An O atom (of a hydroxyl; neighbours Zn at 1.96 Å (which has 4 O), Zn at 2.00 Å (4 O), Zn at 2.21 Å (4 O); H at 0.979 Å; 0.98 Å from the defect) at interstitial H (charge +1; as a hydroxyl; nearest metals Zn at 2.4 Å, Zn at 2.4 Å, Zn at 2.6 Å, Ga at 2.8 Å and Zn at 2.8 Å) in amorphous indium gallium zinc oxide with an atomic ratio of In:Ga:Zn = 1:3:6 was studied in LAK ΔSCF on r²SCAN geometries (remark: a learned potential made the glass; includes a lasting rearrangement of the glass; without the cell's charged background, about 0.2 eV higher per unit of positive charge), where its O 1s binding energy relative to the average for oxygen in the defect-free film equals 1.94 eV. The reaction N(surface) + 3/2 F2(g) → 3 F(surface) + 1/2 N2(g) on initially bare GaN(10-10), after replacing 2.0 N per nm² by 3 F each (0.99 nm² cell) was studied in RPBE//r²SCAN+rVV10 (remark: not checked against measurements), where its average reaction energy from zero to this coverage equals -10.60 eV. Within r²SCAN+rVV10, the reaction Si2H6(g) → SiH3* + SiH3* (dissociative adsorption) at the two atoms of one dimer (bare Ge and bare Ge) on Ge0.875Sn0.125(001) 2×1 surface with spectator H adatoms away from the reaction site, its in-plane lattice fixed to that of Ge (−1.9% strain) (2.56 nm² cell) (remark: not checked against measurements; one random arrangement of the alloy) is found to have a ΔE_ads before reaction (negative if bound) of -0.43 eV and a ΔE_rxn from the separated reactants to the product of -2.01 eV. a lead adatom on rhodium (110) was studied in transition-state theory on PBEsol (remark: the same calculation in r2SCAN+rVV10 missed its lab check on barriers), where its k_hop per path along the easiest direction (T = 25 °C) equals 620000 s⁻¹, its k_hop per path along the easiest direction (T = 100 °C) equals 1.1e+07 s⁻¹, its k_hop per path along the easiest direction (T = 250 °C) equals 3e+08 s⁻¹ and its k_hop per path along the easiest direction (T = 400 °C) equals 1.9e+09 s⁻¹.